Calculated properties

The reaction MoCl5 → MoCl4* + Cl* at a full inhibitor layer of benzaldehyde (bound by benzaldehyde → benzaldehyde*; 2.2 per nm²), less one molecule per cell, on bare TiN(100) slab (slab cell with a surface area of 1.78 nm²) was studied in r2SCAN+rVV10 (remark: an unconfirmed saddle; other bonds change too; the inhibitors move aside, over an unknown barrier), where its reacting Mo-Cl distance at the transition state equals 3.42 Å and its reacting Cl-Ti distance at the transition state equals 2.47 Å.